Computed values

With DFT-r2SCAN, we obtain for Al2CdN4Si in I-42m (at 10 GPa) a mean atomic volume of 10.6 Å³/atom. Calculations on BiInTi6 in P-6m2 with DFT-PBEsol yield a mean atomic volume of 17.8 Å³/atom.